First-principles data

## CuPPtS₂ (Cmc2₁)
the study of doping limits (r²SCAN, against HSE06's band edges) results
EC − EF at the n-type doping limit: -0.35 eV
EF − EV at the p-type doping limit: -1.42 eV
doping limit (lesser of n-type and p-type): -1.42 eV

## Ru₃Ta (P6₃/mmc)
r²SCAN results
formation energy per atom: -0.19 eV per atom

## pyrite-type GeN₂, Li dopant on a Ge site
r²SCAN, against HSE06's band edges results
depth ΔE of the deepest defect level from the closer of Ec and Ev: 0.89 eV

## Pt₇ReS₈Sn₈ (P1)
r²SCAN results
atomic volume: 19.6 Å³ per atom

## AuCu II, (1110) face
RPBE results
adsorption energy of CO calculated with the RPBE functional: -0.45 eV
adsorption energy of COOH calculated with the RPBE functional: 0.12 eV
difference in adsorption energies ΔΔE_ads(CO − COOH) at the RPBE level: -0.57 eV

## La₃Ni₂Sn₃ (Cmcm)
GGA-PBEsol results
density: 7.66 g cm⁻³
energy relative to competing phases: 29 meV per atom
DOS at EF: 0.56 per eV per atom

## BBaF₂GaO₃ (P6₃/m), (10-10) face
r²SCAN results
specific surface energy: 0.91 J/m^2

## Mg₃MoO₆ (R3)
r²SCAN+U results
atomic volume: 10.5 Å³ per atom

## BPd₂ (Pnnm), (010) face
GGA-PBEsol results
work function φ: 4.65 eV

## Al₃Np (Pm-3m)
r²SCAN results
formation energy per atom: -0.35 eV per atom

## As₂InSe₆ (C2/c)
HSE results
theoretical E_gap: 0.00 eV

## Ge₂₄SbSc₄V₂₃ (C2)
r²SCAN results
formation energy per atom: -0.41 eV per atom

## Cu₃₂Ga₁₅PSc₁₆ (Im-3m)
r²SCAN results
shear modulus of elasticity: 38 GPa
Young's modulus E: 104 GPa

## Cu₂Te₃Y (C2/m)
r²SCAN+rVV10 results
shear modulus of elasticity: 14 GPa
Young's modulus E: 36 GPa

## BaIr₂Zn₂ (I4/mmm), (001) face
the study of adsorption in HSE06 (starting from r²SCAN's structures) results
Ead of C using HSE06: 0.82 eV
Ead of O using HSE06: -0.60 eV
ΔΔE_ads(C − O) from HSE06 hybrid DFT: 1.416 eV

## C₇S₈SiY₁₆ (P-1)
HSE results
atomic volume: 19.5 Å³ per atom

## Ga₄HgSb₄Te (Cm), elements: metals
r²SCAN+rVV10 results
minimum anti-site pair energy: 0.23 eV

## Ag₃Se₄Si (I-42m)
r²SCAN+rVV10 results
atomic volume: 24.6 Å³ per atom

## Ho₃Sr₂Te₆ (C2/m)
r²SCAN results
formation energy per atom: -1.78 eV per atom

## AlAs₃Pt₇Sr₂ (I-4m2), face: (0 0 1)
GGA-PBEsol results
(001) surface energy (lowest-energy termination): 0.73 J/m^2
work function Φ of the (001) surface (lowest-energy termination): 1.97 eV

## wurtzite zinc telluride (P6₃mc)
r²SCAN+rVV10 results
density: 5.67 g cm⁻³
energy relative to competing phases: 6 meV per atom
atomization energy per atom: 2.60 eV per atom
experiment: ZnTe (F-43m): cohesive energy = 2.28 eV per atom (printed per chemical bond, four bonds per atom pair); ZnTe (zincblende, F-43m): density = 5.636 g/cm³

## Ac₂MnO₅ (Pnma)
r²SCAN+rVV10 results
atomic volume: 13.3 Å³ per atom

## NdPd₆Th (P4/mmm)
r²SCAN results
formation energy per atom: -0.92 eV per atom

## C₂PtRb₂ (P-3m1)
r²SCAN+rVV10 results
density: 5.05 g cm⁻³
energy relative to competing phases: -34 meV per atom
atomization energy per atom: 4.77 eV per atom